{"compound": "hafnium metal", "space_group": "P6_3/mmc, #194", "system": "Y diffusing by the vacancy mechanism, substituting for Hf, as a complex with a vacant Hf site", "method": "DFT-r2SCAN", "Y magnetic moment in the lowest-energy configuration [μB]": 0, "ΔV_rel (ground state) [Å3]": -1.3, "shortest Y-Hf distance in the lowest-energy state [Å]": 3.11}